| compound | symmetry | case | theory | remark | result |
|---|---|---|---|---|---|
| TiCu | P-6m2 | - | MACE-MPA-0 (machine-learned potential) | - | lowest zone-center optical phonon frequency (negative if imaginary) 116.4 1/cm |
| ScCrB4 | Pmmm | - | MACE-MPA-0 (machine-learned potential) | - | lowest zone-center optical phonon frequency (negative if imaginary) 243.9 1/cm |
| TiSnO4 | Cmmm | constrained to the GeSnO4 lattice | SevenNet-0+D3(BJ) (machine-learned potential) | - | lowest zone-center optical phonon frequency (negative if imaginary) 66.50 1/cm |
| YTe (yttrium monotelluride) | P-6m2 | biaxially strained by +2.25% in the (0001) plane, cell otherwise fixed | MACE-MPA-0 (machine-learned potential) | - | lowest zone-center optical phonon frequency (negative if imaginary) 119.7 1/cm |
| FeSi-type cobalt monosilicide | - | biaxially strained by +1% in the (001) plane, cell otherwise fixed | GFN1-xTB (tight binding) | - | lowest zone-center optical phonon frequency (negative if imaginary) 158.1 1/cm |
| WRu | Cmmm | constrained to the WMo lattice | PET-MAD-S 1.6 (machine-learned potential) | - | lowest zone-center optical phonon frequency (negative if imaginary) -70.58 1/cm |
| KCuH3 | I4/mcm | (001)-plane biaxial strain: +3% | PET-OMAD-S (machine-learned potential) | - | lowest zone-center optical phonon frequency (negative if imaginary) 92.54 1/cm |
| ordered In0.5Al0.5Sb | I-42d | biaxially strained by +3% in the (001) plane, cell otherwise fixed | PBE+D4 | - | lowest zone-center optical phonon frequency (negative if imaginary) 45.07 1/cm |
| L21 NbFe2Al | - | (001)-plane biaxial strain: -0.75% | GGA-PBE | - | lowest zone-center optical phonon frequency (negative if imaginary) 230.5 1/cm |
| alpha-GeTe | R3m | +0.8% biaxial strain in the (11-20) plane | r²SCAN | - | lowest zone-center optical phonon frequency (negative if imaginary) 104.3 1/cm |
| PdBi | P63/mmc | - | GGA-PBEsol | - | lowest zone-center optical phonon frequency (negative if imaginary) 91.59 1/cm |
| NiAs-type molybdenum mononitride | P63/mmc | +1% strain applied along the [0001] axis | MACE-MPA-0 (machine-learned potential) | - | lowest zone-center optical phonon frequency (negative if imaginary) 59.64 1/cm |
| Mn3Fe3O8 | R-3m | - | MACE-MPA-0 (machine-learned potential) | not the ground state | lowest zone-center optical phonon frequency (negative if imaginary) -211.0 1/cm |
| marcasite-type RuAs2 | Pnnm | +2% biaxial strain in the (001) plane | r²SCAN | - | lowest zone-center optical phonon frequency (negative if imaginary) 129.2 1/cm |
| ordered Sn0.125Si0.375Ge0.5 | P-43m | (001)-plane biaxial strain: +2% | LDA | - | lowest zone-center optical phonon frequency (negative if imaginary) 71.69 1/cm |
| ordered Ga0.5Al0.5Sb | R3m | - | GGA-PBE | - | lowest zone-center optical phonon frequency (negative if imaginary) 45.48 1/cm |
| KNO2 (potassium nitrite) | Imm2 | - | GGA-PBEsol | - | lowest zone-center optical phonon frequency (negative if imaginary) 96.03 1/cm |
| NbTeF2 | P4/mmm | biaxially strained by +3.6% in the (001) plane, cell otherwise fixed | MACE-MPA-0 (machine-learned potential) | - | lowest zone-center optical phonon frequency (negative if imaginary) -146.6 1/cm |
| GeHfO4 | Cmmm | -1.6% strain applied along the [001] axis | SevenNet-l3i5 (machine-learned potential) | - | lowest zone-center optical phonon frequency (negative if imaginary) 138.8 1/cm |
| ordered Ge0.625Si0.375 | P3m1 | (0001)-plane biaxial strain: +0.5% | LDA | - | lowest zone-center optical phonon frequency (negative if imaginary) 55.88 1/cm |
| rutile stannic oxide | P42/mnm | - | GGA-PBE | - | lowest zone-center optical phonon frequency (negative if imaginary) 110.8 1/cm |
| WSTe | R3m | +0.5% biaxial strain in the (0001) plane | PBE+D3(BJ) | - | lowest zone-center optical phonon frequency (negative if imaginary) 152.7 1/cm; mean clamped-ion dielectric constant 15.01; polarization-averaged long-wavelength refractive index 3.874 |
| Li2Mg4PtNi | R-3m | - | PET-OMat-S (machine-learned potential) | - | lowest zone-center optical phonon frequency (negative if imaginary) 86.82 1/cm |
| WTe2 | - | sheet | r²SCAN | - | lowest zone-center optical phonon frequency (negative if imaginary) 122.9 1/cm |
| PbAs2S2Te2 | R-3m | - | r2SCAN+rVV10 | - | lowest zone-center optical phonon frequency (negative if imaginary) 30.27 1/cm |
| GeO2 (germanium oxide) | C2221 | - | PET-OMAD-S (machine-learned potential) | - | lowest zone-center optical phonon frequency (negative if imaginary) -62.13 1/cm |
| cubic double perovskite Ba2YBiO6 | - | - | GGA-PBEsol | - | lowest zone-center optical phonon frequency (negative if imaginary) -120.8 1/cm |
| LuTlSe2 | R-3m | - | GGA-PBEsol | - | lowest zone-center optical phonon frequency (negative if imaginary) 43.13 1/cm |
| Al2AsSb | R3m | - | CHGNet 0.3.0 (machine-learned potential) | - | lowest zone-center optical phonon frequency (negative if imaginary) 39.34 1/cm |
| HfPtSi2 | Pmmm | - | GGA-PBEsol | - | lowest zone-center optical phonon frequency (negative if imaginary) 18.49 1/cm |
| ordered Cd0.2Hg0.8S | I-4m2 | - | MACE-MPA-0+D3(BJ) (machine-learned potential) | - | lowest zone-center optical phonon frequency (negative if imaginary) 18.90 1/cm |
| GeSc2Se2Te2 | Imm2 | - | PET-OMat-S (machine-learned potential) | - | lowest zone-center optical phonon frequency (negative if imaginary) -82.94 1/cm |